The point defect Pb_{Zr} in Zr2CSe in R-3m (1 in 14) was studied in r2SCAN (remark: doubtful: it includes the strain energy of another functional's geometry), where its ΔE_sub equals 4.66 eV. The point defect W_{Nb} in Nb in Im-3m (1 in 32) was studied in PBEsol, where its ΔE_sub equals -0.08 eV. Within PBE, the point defect Sc_{Ti} (site 1 of 2) in ordered Ba0.5Sr0.5TiO3 in Cm (1 in 6) (remark: doubtful: it includes the strain energy of another functional's geometry) is found to have a ΔE_sub of 1.14 eV. Within revPBE, the point defect P_{Si} (site 6 of 7) in Ge5Si7 in P3m1 (1 in 21) (remark: doubtful: it includes the strain energy of another functional's geometry) is found to have a ΔE_sub of 0.52 eV. The point defect Sn_{Cr} in InCrO2Cl2 in Pmm2 (1 in 4) was studied in rev-vdW-DF2, where its ΔE_sub equals 1.00 eV. Ca substituting for Y (site 1 of 2) in Y4HfZrO10 in Amm2 (1 in 8) was studied in PET-MAD-S 1.6 (machine-learned potential), where its ΔE_sub equals 3.51 eV. The point defect Hf_{Zr} in cubic Laves phase ZrNi2 (1 in 8) was studied in PET-OMAD-S (machine-learned potential), where its ΔE_sub equals -0.16 eV. Within PBEsol, the point defect Hg_{Al} in rock-salt AlAs (1 in 16) (remark: doubtful) is found to have a ΔE_sub of 1.17 eV. Within SevenNet-0 (machine-learned potential), the point defect Zn_{Li} in LiRuGa2 in Fm-3m (1 in 8) is found to have a ΔE_sub of 0.89 eV. Bi substituting for Si in Cd2GeSiO6 in R3 (1 in 4) was studied in LDA (remark: doubtful: it includes the strain energy of another functional's geometry), where its ΔE_sub equals 6.53 eV. Within LDA, the point defect Pb_{Ga} (next to 3 As and 1 Sb) in InGa2AsSb2 in P3m1 (1 in 8) (remark: doubtful: it includes the strain energy of another functional's geometry) is found to have a ΔE_sub of 0.81 eV. The point defect Cl_{Se} (site 2 of 3) in ordered GaTe0.25Se0.75 in P3m1 (1 in 12) was studied in LDA (remark: doubtful: it includes the strain energy of another functional's geometry), where its ΔE_sub equals 0.37 eV. Within PBEsol, the point defect P_{N} (site 2 of 6) in In3GaAl2N6 in P1 (1 in 12) (remark: doubtful: it relaxed to a cell whose proportions differ from the given one's by over 8%) is found to have a ΔE_sub of 2.46 eV. Within LDA, the point defect Al_{Sn} (12-fold site) in quasi-skutterudite Ca3Rh4Sn13 (1 in 26) is found to have a ΔE_sub of 0.37 eV. Co substituting for Pt in Na2Pt in Cmcm (under +1.5% of biaxial strain in the (10-10) plane, 1 in 8) was studied in MACE-MPA-0 (machine-learned potential), where its ΔE_sub equals 2.21 eV. Within PBEsol, Cu substituting for Ru (next to 6 Pt and 6 Ru) in Ru2Pt in R32 (1 in 16) is found to have a ΔE_sub of 0.46 eV.